Simulation summary

formula, symmetry, system, method, remark, result
Ge1 La1 N1 Ni1(100) surface, "P4/nmm, No. 129", thickness t = 3.8 Å, r²SCAN+rVV10, -, WF 3.0 eV
Fr2Te3, Cmc21, -, PET-MAD-S 1.6 (machine-learned potential), -, formation enthalpy -0.9 eV atom⁻¹
Al1 Mn1 Pt1 Rh1(110) surface, "F-43m, No. 216", thickness t = 8.6 Å, PET-OMat-S (machine-learned potential), -, surface energy 1.6 J/m^2
Mo2 S6 Sn1, "P3m1, No. 156", "Te-for-S substitution (site 5 of 6), 1 out of 24", HISS, -, computed largest eigenvalue gap in the neighborhood of the Fermi level 0.451 eV; computed energy gap between occupied and unoccupied states 0.451 eV
NbVMn2, P4/mmm, "(110) surface, 6.2 Å film", DFT-PBEsol, doubtful, magnetic moment 0.3 μ_B/atom
Mo1 Pt10 Ta5, "Immm, No. 71", -, DFT-PBEsol, -, computed band gap E_g 0.0 eV
MgZn3STe3, Pm, -, GW (G₀W₀@r²SCAN), -, computed largest eigenvalue gap in the neighborhood of the Fermi level 1.727 eV; computed energy gap between occupied and unoccupied states 1.727 eV
At1 La1 S1, "R-3m, No. 166", "Cl-for-S substitution, 1 out of 8", HSE06+D3(BJ), doubtful: it includes the strain energy of another functional's geometry, substitutional energy 0.9 eV
Ag2 Cu3(0001) surface, "R-3m, No. 166", thickness t = 10.7 Å, hybrid DFT (HSE06), -, computed band gap E_g 0.0 eV
Ag4 Cu1 In1, "P4/mmm, No. 123", -, r²SCAN+D3(BJ), -, cell volume per atom 17 Å³ per atom
NaBaAgSnSe4, I-4, "(100) surface, 3.7 Å film", DFT-PBEsol, -, ionization potential 5.8 eV
Cu2 S4 Sn1 Zn1, "I-4, No. 82", "Fe-for-Zn substitution, 1 out of 4", hybrid DFT (HSE06), -, substitutional energy 0.2 eV